Task: estimate the RPBE ΔSCF on r2SCAN+rVV10 geometries result for a C atom (bonded to O and Co, and to 3 Ir of the surface) of intact adsorbed Co(CO)3(NO) on 0.25 ML O(fcc)/Ir(111)-(2×2) (adsorbed at a surface density of 0.98 × 10¹⁴ per cm²) (remark: not checked against measurements; partly dissociated, with a bond stretched by over 18%; at best metastable, as a reacted form is lower).
Answer: core-level C 1s binding-energy shift (relative to C bonded to O and Co in gaseous Co(CO)3(NO), after adding the adsorbate-free surface's work function) -2.84 eV

Task: estimate the PBEsol ΔSCF on r2SCAN+rVV10 geometries result for a C atom (bonded to H, 2 C and Pt, and to Co of the surface; one of 2 alike) of intact adsorbed Pt(MeCp)Me3 on clean Co(0001) surface (adsorbed at a surface density of 1.19 × 10¹⁴ per cm²) (remark: not checked against measurements; at best metastable, as a reacted form is lower).
Answer: core-level C 1s binding-energy shift (relative to C bonded to H, 2 C and Pt in gaseous Pt(MeCp)Me3, a mean over 2 such atoms, after adding the adsorbate-free surface's work function) -0.55 eV

Q: What does r2SCAN ΔSCF on r2SCAN+rVV10 geometries give for a C atom (bonded to 2 O and C, and to O of the surface) of intact adsorbed CF3COOH on hydroxylated (-111) surface of monoclinic ZrO2 with 4.5 bridging OH groups per nm² (adsorbed at a surface density of 0.75 × 10¹⁴ per cm²) (remark: not checked against measurements; at best metastable, as a reacted form is lower; a bond of the surface opens)?
A: The core-level C 1s binding-energy shift (relative to C bonded to 2 O and C in gaseous CF3COOH) is -2.25 eV, the initial-state part of the C 1s shift (relative to C bonded to 2 O and C in gaseous CF3COOH) is -0.10 eV and the final-state (screening) part of the C 1s shift (relative to C bonded to 2 O and C in gaseous CF3COOH) is -2.15 eV.

Task: estimate the HSE06 ΔSCF on r2SCAN+rVV10 geometries result for a C atom (in C7H12NOZr; bonded to 3 H and N; one of 2 alike) of the adsorbed product of the step O-Zr(C5H5)(NMe2)2* + H2O → O-Zr(C5H5)(NMe2)(OH)* + HNMe2 (earlier: ZrCp(NMe2)3 binds at O-H and loses NMe2 as HNMe2) on hydroxylated monoclinic HfO2(-111) surface (2.3 terminal OH/nm², 2.3 bridging OH/nm²) (adsorbed at a surface density of 0.76 × 10¹⁴ per cm²) (remark: not checked against measurements; the product may have lower forms).
Answer: core-level C 1s binding-energy shift (relative to C bonded to 3 H and N in gaseous ZrCp(NMe2)3) -0.40 eV

Task: estimate the RPBE ΔSCF on r2SCAN+rVV10 geometries result for a C atom (bonded to O and Co; one of 2 alike) of intact adsorbed CoCp(CO)2 on clean Al(111) surface (adsorbed at a surface density of 0.91 × 10¹⁴ per cm²) (remark: not checked against measurements; partly dissociated, with a bond stretched by over 18%).
Answer: core-level C 1s binding-energy shift (relative to C bonded to O and Co in gaseous CoCp(CO)2, after adding the adsorbate-free surface's work function) -2.61 eV

Task: estimate the RPBE ΔSCF on r2SCAN+rVV10 geometries result for a C atom (in C6H5CoO; bonded to O and Co, and to Pd of the surface) of the adsorbed product of the step CoCp(CO)2 → Co(C5H5)(CO)* + CO* on bare Pd(111) (coverage 0.95 per nm²) (remark: not checked against measurements; may be in another magnetic state; the product may have lower forms).
Answer: core-level C 1s binding-energy shift (relative to C bonded to O and Co in gaseous CoCp(CO)2, after adding the adsorbate-free surface's work function) -1.93 eV

Task: estimate the r2SCAN ΔSCF on r2SCAN+rVV10 geometries result for a C atom (in a molecule with no bond to the surface; bonded to H, 2 C and Ru; C-C 1.42 Å, C-Ru 2.22 Å; one of 6 alike) of intact adsorbed (benzene)(1,3-cyclohexadiene)ruthenium on am-SiO2 with a surface OH concentration of 4.1 per nm² (adsorbed at a surface density of 0.69 × 10¹⁴ per cm²) (remark: not checked against measurements; one small patch, and a learned potential made the glass; the surface is metastable, as it has a lower form).
Answer: core-level C 1s binding-energy shift (relative to C bonded to H, 2 C and Ru in gaseous Ru(C6H6)(chd), a mean over 6 such atoms) -0.18 eV, initial-state part of the C 1s shift (relative to C bonded to H, 2 C and Ru in gaseous Ru(C6H6)(chd), a mean over 6 such atoms) 0.55 eV and final-state (screening) part of the C 1s shift (relative to C bonded to H, 2 C and Ru in gaseous Ru(C6H6)(chd), a mean over 6 such atoms) -0.73 eV

Task: estimate the PBEsol ΔSCF on r2SCAN+rVV10 geometries result for a C atom (bonded to 3 H and N; one of 8 alike) of intact adsorbed Hf(NMe2)4 on AlN(10-10), with one F on each top Al and one H on each top N (coverage 1.08 per nm²) (remark: not checked against measurements).
Answer: core-level C 1s binding-energy shift (relative to C bonded to 3 H and N in gaseous Hf(NMe2)4, a mean over 8 such atoms) 0.43 eV

Task: estimate the PBEsol ΔSCF on r2SCAN+rVV10 geometries result for a C atom (in C5H7O2; bonded to O and 2 C; one of 2 alike) of reacted acetylacetone (enol) (split into C5H7O2 (on Mo) and H (on Mo)) on Mo(110) slab with a p(2×1) array of O adatoms in threefold-coordinated hollows (½ monolayer) (adsorbed at a surface density of 0.89 × 10¹⁴ per cm²) (remark: not checked against measurements; other products may be lower).
Answer: core-level C 1s binding-energy shift (relative to C bonded to O and 2 C in gaseous Hacac, C-O 1.25 Å, C-C 1.43 to 1.50 Å, after adding the adsorbate-free surface's work function) -2.23 eV

Q: What does PBEsol ΔSCF on r2SCAN+rVV10 geometries give for a C atom (bonded to 3 H and Al; one of 2 alike) of intact adsorbed AlHMe2 on clean TiN(100) (adsorbed at a surface density of 0.86 × 10¹⁴ per cm²) (remark: not checked against measurements; the hole is probably overscreened in this small cell)?
A: The core-level C 1s binding-energy shift (relative to C bonded to 3 H and Al in gaseous AlHMe2, after adding the adsorbate-free surface's work function) is -2.29 eV.

Task: estimate the HSE06 ΔSCF on r2SCAN+rVV10 geometries result for a C atom (bonded to H, 2 C and Ru; one of 7 alike) of intact adsorbed RuCp2 on clean β-Si3N4(0001) slab (adsorbed at a surface density of 0.67 × 10¹⁴ per cm²) (remark: not checked against measurements; the surface is metastable, as it has a lower form; partly dissociated, with a bond stretched by over 18%).
Answer: core-level C 1s binding-energy shift (relative to C bonded to H, 2 C and Ru in gaseous RuCp2) 0.81 eV

Q: What does r2SCAN ΔSCF on r2SCAN+rVV10 geometries give for a C atom (in CH3; bonded to 3 H, and to Pt of the surface) of reacted SiMe3(NHSiMe3) (split into C5H16NSi2 (on Pt) and CH3 (on Pt)) on clean Pt(111) surface (adsorbed at a surface density of 0.94 × 10¹⁴ per cm²) (remark: not checked against measurements; other products may be lower)?
A: The core-level C 1s binding-energy shift (relative to C bonded to 3 H and Si in gaseous SiMe3(NHSiMe3), after adding the adsorbate-free surface's work function) is -0.57 eV, the initial-state part of the C 1s shift (relative to C bonded to 3 H and Si in gaseous SiMe3(NHSiMe3), after adding the adsorbate-free surface's work function) is 2.40 eV and the final-state (screening) part of the C 1s shift (relative to C bonded to 3 H and Si in gaseous SiMe3(NHSiMe3), after adding the adsorbate-free surface's work function) is -2.97 eV.

Q: What does PBEsol ΔSCF on r2SCAN+rVV10 geometries give for a C atom (in C2H7GaNO; bonded to 3 H and N; one of 2 alike) of the adsorbed product of the step O-Ga(NMe2)2* + H2O → O-Ga(NMe2)(OH)* + HNMe2 (earlier: Ga(NMe2)3 monomer binds at O-H and loses NMe2 as HNMe2) on am-InGaZnO4 with a surface OH concentration of 6.9 per nm² (adsorbed at a surface density of 0.86 × 10¹⁴ per cm²) (remark: not checked against measurements; one small patch, and a learned potential made the glass; the surface is metastable, as it has a lower form; the product may have lower forms)?
A: The core-level C 1s binding-energy shift (relative to C bonded to 3 H and N in gaseous Ga(NMe2)3) is -0.22 eV.

Q: What does r2SCAN ΔSCF on r2SCAN+rVV10 geometries give for a C atom (in C4H12NSi; bonded to 3 H and C; one of 2 alike) of the adsorbed product of the step O-H* + SiH2(NEt2)2 → O-SiH2(NEt2)* + HNEt2 on hydroxylated anatase TiO2(001), with 4.7 terminal OH per nm² (coverage 0.78 per nm²) (remark: not checked against measurements; the real surface's full reconstruction is left out; the product may have lower forms)?
A: The core-level C 1s binding-energy shift (relative to C bonded to 3 H and C in gaseous SiH2(NEt2)2) is -0.38 eV, the initial-state part of the C 1s shift (relative to C bonded to 3 H and C in gaseous SiH2(NEt2)2) is 0.34 eV and the final-state (screening) part of the C 1s shift (relative to C bonded to 3 H and C in gaseous SiH2(NEt2)2) is -0.72 eV.

Q: What does RPBE ΔSCF on r2SCAN+rVV10 geometries give for a C atom (bonded to 2 H, O and C; one of 2 alike) of intact adsorbed ethylene glycol on clean Cu(111) surface (adsorbed at a surface density of 1.14 × 10¹⁴ per cm²) (remark: not checked against measurements)?
A: The core-level C 1s binding-energy shift (relative to C bonded to 2 H, O and C in gaseous glycol, a mean over 2 such atoms, after adding the adsorbate-free surface's work function) is -1.58 eV.

Q: What does r2SCAN ΔSCF on r2SCAN+rVV10 geometries give for a C atom (bonded to H, 2 C and Ru; one of 5 alike) of intact adsorbed Ru(EtCp)2 on bare Si0.5Ge0.5(100), with buckled dimers (p(2×2)) (coverage 0.82 per nm²) (remark: not checked against measurements; one random arrangement of the alloy; partly dissociated, with a bond stretched by over 18%)?
A: The core-level C 1s binding-energy shift (relative to C bonded to H, 2 C and Ru in gaseous Ru(EtCp)2, a mean over 5 such atoms) is 0.07 eV, the initial-state part of the C 1s shift (relative to C bonded to H, 2 C and Ru in gaseous Ru(EtCp)2, a mean over 5 such atoms) is 1.78 eV and the final-state (screening) part of the C 1s shift (relative to C bonded to H, 2 C and Ru in gaseous Ru(EtCp)2, a mean over 5 such atoms) is -1.71 eV.

Task: estimate the HSE06 ΔSCF on r2SCAN+rVV10 geometries result for a C atom (in C4H10AlO; bonded to 3 H and C; one of 2 alike) of the adsorbed product of the step O-H* + AlMe2(OiPr) → O-AlMe(OiPr)* + CH4 on hydroxylated wurtzite ZnO(10-10) with 3.0 terminal OH, 3.0 bridging OH and 3.0 H2O per nm² (adsorbed at a surface density of 0.75 × 10¹⁴ per cm²) (remark: not checked against measurements; the product may have lower forms).
Answer: core-level C 1s binding-energy shift (relative to C bonded to 3 H and C in gaseous AlMe2(OiPr)) -0.89 eV

Task: estimate the r2SCAN ΔSCF on HSE06 geometries result for a C atom (bonded to 3 Si at 1.77 to 1.78 Å; 2.1 Å from the defect's centre; 6.7 Å into the 4H-SiC from the other interface) at a Si vacancy (charge -3; spin moment 1 μB; 6.8 Å into the 4H-SiC from the interface) in a stack of 4H-SiC(11-20) with an overlayer of SiO2 (remark: atoms' shifts narrowly missed their lab check; one small model of the interface; the mean of any spin-split line).
Answer: core-level C 1s binding-energy shift (relative to the mean line inside the 4H-SiC without the defect) -3.10 eV

Task: estimate the r2SCAN ΔSCF on r2SCAN+rVV10 geometries result for a C atom (in C2H5Zn; bonded to 2 H, C and Zn) of the adsorbed product of the step O-H* + ZnEt2 → O-ZnEt* + C2H6 on am-Al2O3 with a surface OH concentration of 7.2 per nm² (adsorbed at a surface density of 0.90 × 10¹⁴ per cm²) (remark: not checked against measurements; one small patch, and a learned potential made the glass; the surface is metastable, as it has a lower form; the product may have lower forms).
Answer: core-level C 1s binding-energy shift (relative to C bonded to 2 H, C and Zn in gaseous ZnEt2) -0.06 eV, initial-state part of the C 1s shift (relative to C bonded to 2 H, C and Zn in gaseous ZnEt2) 0.74 eV and final-state (screening) part of the C 1s shift (relative to C bonded to 2 H, C and Zn in gaseous ZnEt2) -0.80 eV

Task: estimate the RPBE ΔSCF on r2SCAN+rVV10 geometries result for a C atom (bonded to 3 H and Si; one of 3 alike) of intact adsorbed SiMe3(OMe) on bare Ru(0001) (coverage 0.99 per nm²) (remark: not checked against measurements; the hole is probably overscreened in this small cell; a charge-transfer final state, so the main line may lie higher).
Answer: core-level C 1s binding-energy shift (relative to C bonded to 3 H and Si in gaseous SiMe3(OMe), after adding the adsorbate-free surface's work function) 0.18 eV

Q: What does PBEsol ΔSCF on r2SCAN+rVV10 geometries give for a C atom (in C9H24HfN3; bonded to 3 H and N; one of 3 alike) of the adsorbed product of the step O-H* + Hf(NEtMe)4 → O-Hf(NEtMe)3* + HNEtMe on Si(100)-(2×1), with one OH and one H on each dimer, and every OH on the same side of the row (coverage 0.85 per nm²) (remark: not checked against measurements; the surface is metastable, as it has a lower form; the product may have lower forms)?
A: The core-level C 1s binding-energy shift (relative to C bonded to 3 H and N in gaseous Hf(NEtMe)4, a mean over 4 such atoms) is -0.32 eV.

Task: estimate the r2SCAN ΔSCF on r2SCAN+rVV10 geometries result for a C atom (in C3H8AlO2; bonded to H, O and 2 C) of the adsorbed product of the step O-AlMe(OiPr)* + H2O → O-Al(OH)(OiPr)* + CH4 (earlier: AlMe2(OiPr) monomer binds at O-H and loses Me as CH4) on hydroxylated h-La2O3(0001) with 10.0 OH nm⁻² (adsorbed at a surface density of 0.83 × 10¹⁴ per cm²) (remark: not checked against measurements; one of several forms of this termination; the surface is metastable, as it has a lower form; the product may have lower forms; a little less sure, as it converged slowly).
Answer: core-level C 1s binding-energy shift (relative to C bonded to H, O and 2 C in gaseous AlMe2(OiPr)) -1.43 eV and final-state (screening) part of the C 1s shift (relative to C bonded to H, O and 2 C in gaseous AlMe2(OiPr)) -0.96 eV

Task: estimate the HSE06 ΔSCF on r2SCAN+rVV10 geometries result for a C atom (in C8H24N4Ta; bonded to 3 H and N; one of 8 alike) of the adsorbed product of the step O-H* + Ta(NMe2)5 → O-Ta(NMe2)4* + HNMe2 on Ge(100)-(2×1), with one OH and one H on each dimer, and every OH on the same side of the row (coverage 0.78 per nm²) (remark: not checked against measurements; the product may have lower forms).
Answer: core-level C 1s binding-energy shift (relative to C bonded to 3 H and N in gaseous Ta(NMe2)5) -0.46 eV

Q: What does HSE06 ΔSCF on r2SCAN+rVV10 geometries give for a C atom (in C5H16NSi, which has no bond to the surface; bonded to 3 H and N; C-N 1.48 Å) of reacted SiMe3(NMe2) (turned into C5H16NSi (with H from the slab, with no bond to the surface)) on am-Ta2O5 with a surface OH concentration of 4.7 per nm² (adsorbed at a surface density of 0.79 × 10¹⁴ per cm²) (remark: not checked against measurements; one small patch, and a learned potential made the glass; the surface is metastable, as it has a lower form; other products may be lower)?
A: The core-level C 1s binding-energy shift (relative to C bonded to 3 H and N in gaseous SiMe3(NMe2)) is 0.84 eV.